Simulation summary

With PBEsol, we obtain for Cs₄Na₂Li₂TeSe₃ (Fmm2, #42) (at 3 GPa) a wavenumber of the lowest-lying optical phonon at the Brillouin zone centre (negative if imaginary) of 49.50 cm^-1.
With r2SCAN+D3(BJ), we obtain for MgSnO₂ (I4mm, #107) (-0.5% biaxial strain in the (100) plane) a wavenumber of the lowest-lying optical phonon at the Brillouin zone centre (negative if imaginary) of 220.3 cm^-1.
With PBEsol, we obtain for Cs₂Sb₂STe₂Se (P1, #1) a wavenumber of the lowest-lying optical phonon at the Brillouin zone centre (negative if imaginary) of 15.56 cm^-1, a mean electronic dielectric constant ε∞ of 6.846 and a directionally averaged long-wavelength refractive index of 2.616.
With PET-OMat-S (machine-learned potential), we obtain for Ce₂N₂Te (P3̄m1, #164) a wavenumber of the lowest-lying optical phonon at the Brillouin zone centre (negative if imaginary) of 93.21 cm^-1.
With PBEsol, we obtain for Tl₂HgSiSe₄ (I4̄2m, #121) (+3.6% shear strain between [110] and [001]) a wavenumber of the lowest-lying optical phonon at the Brillouin zone centre (negative if imaginary) of 23.96 cm^-1.
With HSE06, we obtain for Nb2GaC MAX phase (P63/mmc) (+1.5% biaxial strain in the (0001) plane, other dimensions held) a wavenumber of the lowest-lying optical phonon at the Brillouin zone centre (negative if imaginary) of 80.62 cm^-1.
With SevenNet-l3i5 (machine-learned potential), we obtain for FeIr₂Rh (I4̄m2, #119) (at 4 GPa) a wavenumber of the lowest-lying optical phonon at the Brillouin zone centre (negative if imaginary) of 91.89 cm^-1.
Calculations on MnRh2Ga (Fm-3m) (+1.5% uniaxial strain along [001], other dimensions held) with PBEsol yield a wavenumber of the lowest-lying optical phonon at the Brillouin zone centre (negative if imaginary) of 177.2 cm^-1.
With CHGNet 0.3.0 (machine-learned potential), we obtain for CaF2-type nickel disilicide (-1.5% biaxial strain in the (110) plane) a wavenumber of the lowest-lying optical phonon at the Brillouin zone centre (negative if imaginary) of -32.79 cm^-1.
With MACE-MPA-0 (machine-learned potential), we obtain for Ba₂CuO₃ (Immm, #71) a wavenumber of the lowest-lying optical phonon at the Brillouin zone centre (negative if imaginary) of 84.87 cm^-1.
With PBEsol, we obtain for KY2NbO6 (C2/m) a wavenumber of the lowest-lying optical phonon at the Brillouin zone centre (negative if imaginary) of 97.91 cm^-1, a mean electronic dielectric constant ε∞ of 4.150 and a directionally averaged long-wavelength refractive index of 2.037.
With LDA, we obtain for CsLiSe (P4/nmm) a wavenumber of the lowest-lying optical phonon at the Brillouin zone centre (negative if imaginary) of 58.25 cm^-1.
With r2SCAN+rVV10, we obtain for Sn₂PtSe₆ (P3̄1m, #162) (+1.5% biaxial strain in the (0001) plane) a wavenumber of the lowest-lying optical phonon at the Brillouin zone centre (negative if imaginary) of 57.04 cm^-1.
With PBEsol, we obtain for pyrite-type magnesium peroxide (-1% biaxial strain in the (001) plane) a wavenumber of the lowest-lying optical phonon at the Brillouin zone centre (negative if imaginary) of 215.4 cm^-1, a mean electronic dielectric constant ε∞ of 3.021 and a directionally averaged long-wavelength refractive index of 1.738.
With PBEsol, we obtain for Ga₂B₂N₂SbAs (Cm, #8) a wavenumber of the lowest-lying optical phonon at the Brillouin zone centre (negative if imaginary) of 81.22 cm^-1.
Calculations on IrPtSn₄ (P4/mmm, #123) with r2SCAN yield a wavenumber of the lowest-lying optical phonon at the Brillouin zone centre (negative if imaginary) of 86.20 cm^-1.
Calculations on TaPt₅ (Cmmm, #65) (at 8 GPa) with PET-MAD-S 1.6 (machine-learned potential) yield a wavenumber of the lowest-lying optical phonon at the Brillouin zone centre (negative if imaginary) of 95.99 cm^-1.
With HSE06, we obtain for dinickel germanide (P6₃/mmc, #194) (-1% biaxial strain in the (0001) plane) a wavenumber of the lowest-lying optical phonon at the Brillouin zone centre (negative if imaginary) of 93.13 cm^-1.
With PBEsol, we obtain for Hf₁₀PbSi (C2/m, #12) a wavenumber of the lowest-lying optical phonon at the Brillouin zone centre (negative if imaginary) of 38.44 cm^-1.
Calculations on Ta₅Pd₂ (I4/mmm, #139) with r2SCAN yield a wavenumber of the lowest-lying optical phonon at the Brillouin zone centre (negative if imaginary) of 68.19 cm^-1.
With PET-MAD-S 1.6 (machine-learned potential), we obtain for Nb₅Zn (P6̄2m, #189) a wavenumber of the lowest-lying optical phonon at the Brillouin zone centre (negative if imaginary) of 22.05 cm^-1.
Calculations on InAl₂BSb₄ (Amm2, #38) with r2SCAN (remark: metallic, and in good metals electrons carry most of the heat; the lattice part leaves out scattering by electrons, so may be too high) yield a wavenumber of the lowest-lying optical phonon at the Brillouin zone centre (negative if imaginary) of 31.42 cm^-1, an average lattice thermal conductivity at 300 K of 12.90 W/mK and an average κL at 300 K (isotopically pure) of 13.13 W/mK.
With r2SCAN+D3(BJ), we obtain for tantalum tetrafluoride (I4/mmm, #139) a wavenumber of the lowest-lying optical phonon at the Brillouin zone centre (negative if imaginary) of 89.83 cm^-1.
Calculations on SrCaPt₂Zn (Imm2, #44) with PBEsol yield a wavenumber of the lowest-lying optical phonon at the Brillouin zone centre (negative if imaginary) of 83.53 cm^-1.
Calculations on InGaS₂ (R3m, #160) with PET-OMat-S+D3(BJ) (machine-learned potential) yield a wavenumber of the lowest-lying optical phonon at the Brillouin zone centre (negative if imaginary) of 25.97 cm^-1.
With PBEsol, we obtain for Hf₂SbS (R3m, #160) a wavenumber of the lowest-lying optical phonon at the Brillouin zone centre (negative if imaginary) of 108.2 cm^-1, a phonon-induced electrical resistivity parallel to the basal plane at 300 K of 39.34 uOhm cm, a phonon-limited resistivity along the c axis at 300 K of 37.30 uOhm cm, an EPC constant λ of 0.805 and an electron mean free path at 300 K of 3.377 nm.
With PBEsol, we obtain for ZrMo₅ (P4/mmm, #123) a wavenumber of the lowest-lying optical phonon at the Brillouin zone centre (negative if imaginary) of 94.78 cm^-1.
Calculations on ε-tantalum nitride (P6̄2m, #189) (-1.6% biaxial strain in the (0001) plane) with HSE06 yield a wavenumber of the lowest-lying optical phonon at the Brillouin zone centre (negative if imaginary) of 156.6 cm^-1.
Calculations on ReRhCoSi (F4̄3m, #216) with HISS yield a wavenumber of the lowest-lying optical phonon at the Brillouin zone centre (negative if imaginary) of 193.5 cm^-1.
Calculations on Hf₂GaAl (Fm3̄m, #225) with MACE-MPA-0 (machine-learned potential) yield a wavenumber of the lowest-lying optical phonon at the Brillouin zone centre (negative if imaginary) of 116.9 cm^-1.
With HSE06, we obtain for Ti₃WAl₂ (P3̄m1, #164) a wavenumber of the lowest-lying optical phonon at the Brillouin zone centre (negative if imaginary) of 144.8 cm^-1.
Calculations on tau-MnAl (P4/mmm) (-1% uniaxial strain along [100]) with PBEsol yield a wavenumber of the lowest-lying optical phonon at the Brillouin zone centre (negative if imaginary) of 295.0 cm^-1.